Computed values

According to DFT-r2SCAN, LaCo3Ni2 in P6/mmm has a magnetization M of 0.85 μB per atom.

According to DFT-r2SCAN, triclinic NaAg₄F₇ in P1 has a magnetization M of 0.00 μB per atom.

According to r²SCAN+rVV10, monoclinic Rb₃CuMg₂Br₉ in C2/m has a magnetization M of 0.00 μB per atom.

At the DFT-r2SCAN level, monoclinic NaY₂RuO₆ in P2₁/c shows a magnetization M of 0.00 μB per atom.

According to r²SCAN+U+rVV10, monoclinic CdCo₂Br₆ in C2/m has a magnetization M of 0.00 μB per atom.

According to DFT-r2SCAN, orthorhombic GdRhSi in Pnma has a magnetization M of 0.00 μB per atom.

At the r²SCAN+U level, rhombohedral FeScIn₂O₆ in R3 shows a magnetization M of 0.00 μB per atom.

At the DFT-r2SCAN level, orthorhombic Ta₅Co in Cmmm shows a magnetization M of 0.13 μB per atom.

At the DFT-r2SCAN level, monoclinic AgPu(SO₄)₂ in C2/m shows a magnetization M of 0.42 μB per atom.

According to DFT-r2SCAN, orthorhombic Sc₆Fe₂Ge in Immm has a magnetization M of 0.18 μB per atom.

At the DFT-r2SCAN level, cubic TaMnRuAl in F-43m shows a magnetization M of 0.00 μB per atom.

At the DFT-r2SCAN level, orthorhombic Ti₅Co in Cmcm shows a magnetization M of 0.00 μB per atom.